[HSE06] AmB4O7 (Pmn21): calculated direct gap E_g^dir = 3.75 eV